Formula	System	Functional	Remark	Result
gaseous NbO(OH)	name: hydroxooxoniobium	binary-encounter-Bethe (BEB) theory on Hartree-Fock orbitals with an ωB97M-V threshold	not checked against measurements	σ_ion (total, electron impact, 8 eV) 0.0551 Å²; σ_ion (total, electron impact, 10 eV) 0.522 Å²; σ_ion (total, electron impact, 12 eV) 0.956 Å²; σ_ion (total, electron impact, 15 eV) 1.78 Å²
gaseous SbO	name: antimony monoxide	binary-encounter-Bethe (BEB) theory on G0W0 levels//ωB97X-D3(BJ)	not checked against measurements	σ_ion (total, electron impact, 8 eV) 0.00427 Å²; σ_ion (total, electron impact, 10 eV) 0.282 Å²; σ_ion (total, electron impact, 12 eV) 0.688 Å²; σ_ion (total, electron impact, 15 eV) 1.70 Å²; σ_ion (total, electron impact, 20 eV) 3.15 Å²; σ_ion (total, electron impact, 30 eV) 4.95 Å²
gaseous Mn(MeCp)(CO)	name: carbonyl(methylcyclopentadienyl)manganese	binary-encounter-Bethe (BEB) theory on G0W0 levels//ωB97X-D3(BJ)	not checked against measurements	σ_ion (total, electron impact, 8 eV) 0.197 Å²; σ_ion (total, electron impact, 10 eV) 0.907 Å²; σ_ion (total, electron impact, 12 eV) 1.87 Å²; σ_ion (total, electron impact, 15 eV) 3.83 Å²; σ_ion (total, electron impact, 20 eV) 8.29 Å²; σ_ion (total, electron impact, 30 eV) 14.9 Å²
gaseous FeF(CO)3	name: tricarbonylfluoroiron	binary-encounter-Bethe (BEB) theory on G0W0 levels//ωB97X-D3(BJ)	not checked against measurements; a ground state's spin is unsure	σ_ion (total, electron impact, 8 eV) 0.0146 Å²; σ_ion (total, electron impact, 10 eV) 0.207 Å²; σ_ion (total, electron impact, 12 eV) 0.584 Å²; σ_ion (total, electron impact, 15 eV) 1.36 Å²; σ_ion (total, electron impact, 20 eV) 3.44 Å²; σ_ion (total, electron impact, 30 eV) 7.63 Å²
gaseous AsMe2(SiMe3)	name: dimethyl(trimethylsilyl)arsine	binary-encounter-Bethe (BEB) theory on Hartree-Fock orbitals with an ωB97M-V threshold	not checked against measurements	σ_ion (total, electron impact, 8 eV) 0.00112 Å²; σ_ion (total, electron impact, 10 eV) 0.655 Å²; σ_ion (total, electron impact, 12 eV) 1.55 Å²; σ_ion (total, electron impact, 15 eV) 3.62 Å²; σ_ion (total, electron impact, 20 eV) 8.81 Å²; σ_ion (total, electron impact, 30 eV) 16.0 Å²
gaseous Au(PMe3)	name: (trimethylphosphine)gold	binary-encounter-Bethe (BEB) theory on G0W0 levels//ωB97X-D3(BJ)	not checked against measurements	σ_ion (total, electron impact, 8 eV) 0.829 Å²; σ_ion (total, electron impact, 10 eV) 1.59 Å²; σ_ion (total, electron impact, 12 eV) 2.98 Å²; σ_ion (total, electron impact, 15 eV) 5.41 Å²; σ_ion (total, electron impact, 20 eV) 10.1 Å²; σ_ion (total, electron impact, 30 eV) 16.3 Å²
gaseous Rh(MeCp)2	name: bis(methylcyclopentadienyl)rhodium	binary-encounter-Bethe (BEB) theory on G0W0 levels//ωB97X-D3(BJ)	not checked against measurements	σ_ion (total, electron impact, 8 eV) 0.707 Å²; σ_ion (total, electron impact, 10 eV) 2.56 Å²; σ_ion (total, electron impact, 12 eV) 4.78 Å²; σ_ion (total, electron impact, 15 eV) 9.20 Å²; σ_ion (total, electron impact, 20 eV) 17.4 Å²; σ_ion (total, electron impact, 30 eV) 28.8 Å²
gaseous CoCp(NH3)	name: ammine(cyclopentadienyl)cobalt	binary-encounter-Bethe (BEB) theory on G0W0 levels//ωB97X-D3(BJ)	not checked against measurements	σ_ion (total, electron impact, 8 eV) 0.682 Å²; σ_ion (total, electron impact, 10 eV) 1.91 Å²; σ_ion (total, electron impact, 12 eV) 3.06 Å²; σ_ion (total, electron impact, 15 eV) 5.52 Å²; σ_ion (total, electron impact, 20 eV) 9.55 Å²; σ_ion (total, electron impact, 30 eV) 15.6 Å²